Simulation summary

Q: What does PET-OMAD-S (machine-learned potential) give for ZnSiN2 (zinc silicon nitride) in R-3m (+1.6% biaxial strain in the (0001) plane)?
A: The strain energy per atom is 8.927 meV atom⁻¹ and the direction-averaged in-plane stress σip (positive for tension) is 10.36 GPa.

Q: What does DFT-PBEsol give for KF (potassium fluoride) in Fm-3m (-1.5% biaxial strain in the (001) plane)?
A: The strain energy per atom is 2.839 meV atom⁻¹ and the direction-averaged in-plane stress σip (positive for tension) is -1.355 GPa.

Q: What does DFT (r2SCAN) give for MgGeN2 in P3m1 (+3% biaxial strain in the (0001) plane)?
A: The strain energy per atom is 20.98 meV atom⁻¹ and the direction-averaged in-plane stress σip (positive for tension) is 9.020 GPa.

Task: estimate the PET-OMAD-S (machine-learned potential) result for 3C-carborundum in F-43m (-2.4% biaxial strain in the (001) plane).
Answer: strain energy per atom 15.85 meV atom⁻¹ and direction-averaged in-plane stress σip (positive for tension) -10.54 GPa

Task: estimate the Stillinger-Weber (force field) result for zinc-blende cadmium(II) selenide (-1.6% biaxial strain in the (001) plane).
Answer: strain energy per atom 4.267 meV atom⁻¹ and direction-averaged in-plane stress σip (positive for tension) -1.573 GPa

Task: estimate the bond-order (force field) result for zinc-blende cadmium(II) telluride (+0.5% biaxial strain in the (001) plane).
Answer: strain energy per atom 0.254 meV atom⁻¹ and direction-averaged in-plane stress σip (positive for tension) 0.238 GPa

Task: estimate the DFT (LDA) result for C (carbon) in R-3m (-4.5% biaxial strain in the (0001) plane, other dimensions held).
Answer: strain energy per atom 159.6 meV atom⁻¹ and direction-averaged in-plane stress σip (positive for tension) -70.77 GPa

Task: estimate the rigid-ion Morse (force field) result for rock-salt burnt lime (+3% uniaxial strain along [001]).
Answer: strain energy per atom 8.431 meV atom⁻¹ and tension-positive uniaxial stress 6.190 GPa

Q: What does DFT (r2SCAN) give for SnSi3 in P3m1 (-1% biaxial strain in the (0001) plane)?
A: The strain energy per atom is 2.751 meV atom⁻¹ and the direction-averaged in-plane stress σip (positive for tension) is -1.920 GPa.

Task: estimate the PET-MAD-S 1.6 (machine-learned potential) result for rhombohedral barium metatitanate in R3m (+3% uniaxial strain along [0001]).
Answer: strain energy per atom 7.803 meV atom⁻¹ and tension-positive uniaxial stress 6.140 GPa

Q: What does PET-OMat-S (machine-learned potential) give for InAl2PAs2 in P3m1 (-1.5% uniaxial strain along [1-100])?
A: The strain energy per atom is 1.525 meV atom⁻¹ and the tension-positive uniaxial stress is -1.346 GPa.

Task: estimate the Tersoff (force field) result for ordered Si0.5Ge0.5 in P-3m1 (+1.2% uniaxial strain along [0001]).
Answer: strain energy per atom 1.504 meV atom⁻¹ and tension-positive uniaxial stress 1.886 GPa

Task: estimate the PET-MAD-S 1.6 (machine-learned potential) result for rock-salt barium monoselenide in Fm-3m (+1% biaxial strain in the (001) plane, other dimensions held).
Answer: strain energy per atom 2.348 meV atom⁻¹ and direction-averaged in-plane stress σip (positive for tension) 0.983 GPa

Task: estimate the DFT-PBEsol result for LiC in Immm (+1.6% biaxial strain in the (001) plane, other dimensions held).
Answer: strain energy per atom 2.141 meV atom⁻¹ and direction-averaged in-plane stress σip (positive for tension) 1.996 GPa

Task: estimate the DFT (r2SCAN) result for cubic dirubidium selenide (-2.25% biaxial strain in the (001) plane).
Answer: strain energy per atom 3.969 meV atom⁻¹ and direction-averaged in-plane stress σip (positive for tension) -0.644 GPa

Q: What does PET-OMat-S (machine-learned potential) give for wurtzite cadmium monosulfide in P63mc (+1.5% biaxial strain in the (0001) plane, other dimensions held)?
A: The strain energy per atom is 4.351 meV atom⁻¹ and the direction-averaged in-plane stress σip (positive for tension) is 1.722 GPa.

Q: What does GFN1-xTB (tight binding) give for CuAu-ordered GaP0.5As0.5 (-1% biaxial strain in the (001) plane)?
A: The strain energy per atom is 1.561 meV atom⁻¹ and the direction-averaged in-plane stress σip (positive for tension) is -1.058 GPa.

Q: What does DFT-PBE give for zinc-blende ZnSe in F-43m (+2% biaxial strain in the (111) plane)?
A: The strain energy per atom is 6.983 meV atom⁻¹ and the direction-averaged in-plane stress σip (positive for tension) is 2.267 GPa.

Q: What does DFT (r2SCAN) give for GeSi3 in Fmm2 (+1% uniaxial strain along [100])?
A: The strain energy per atom is 1.126 meV atom⁻¹ and the tension-positive uniaxial stress is 1.689 GPa.

Q: What does PET-OMat-S (machine-learned potential) give for antifluorite disodium selenide (+2% biaxial strain in the (110) plane, other dimensions held)?
A: The strain energy per atom is 3.994 meV atom⁻¹ and the direction-averaged in-plane stress σip (positive for tension) is 1.077 GPa.

Task: estimate the SevenNet-l3i5 (machine-learned potential) result for IrAl3 in P63/mmc (-3% biaxial strain in the (0001) plane).
Answer: strain energy per atom 29.15 meV atom⁻¹ and direction-averaged in-plane stress σip (positive for tension) -10.29 GPa

Q: What does MACE-MPA-0 (machine-learned potential) give for TiSiC2 in P-4m2 (-3% biaxial strain in the (110) plane)?
A: The strain energy per atom is 11.75 meV atom⁻¹ and the direction-averaged in-plane stress σip (positive for tension) is -5.654 GPa.

Q: What does DFT (r2SCAN) give for hcp zinc metal (+3.6% uniaxial strain along [11-20], other dimensions held) (remark: doubtful: the k-mesh, or the interpolation on it, may be too coarse)?
A: The strain energy per atom is 10.41 meV atom⁻¹ and the tension-positive uniaxial stress is 5.942 GPa.

Q: What does GFN1-xTB (tight binding) give for B3N2P in I-4m2 (-1% biaxial strain in the (100) plane)?
A: The strain energy per atom is 3.469 meV atom⁻¹ and the direction-averaged in-plane stress σip (positive for tension) is -7.231 GPa.